DFT (PBEsol) gives cubic In3Lu (Pm-3m) a Poisson's ratio (Hill average) of 0.293, a longitudinal speed of sound in a polycrystal of 3.323 km/s, a transverse speed of sound in a polycrystal of 1.798 km/s and an elastic Debye temperature of 209.8 K. As measured, In3Lu (Pm-3m) has a Debye temperature of 151 K (single crystal, Grüneisen-Bloch fit to resistivity).

DFT (PBEsol) predicts that hexagonal BiNiV (P63/mmc) (remark: not the ground state) has a Poisson's ratio (Hill average) of 0.371, a longitudinal speed of sound in a polycrystal of 4.058 km/s, a transverse speed of sound in a polycrystal of 1.837 km/s and an elastic Debye temperature of 246.0 K.

DFT (PBEsol) predicts that cubic F6GaY (Fm-3m) has a Poisson's ratio (Hill average) of 0.318, a longitudinal speed of sound in a polycrystal of 6.580 km/s, a transverse speed of sound in a polycrystal of 3.397 km/s and an elastic Debye temperature of 443.4 K.

DFT (PBEsol) gives cubic F6SrW (Fm-3m) a Poisson's ratio (Hill average) of 0.344.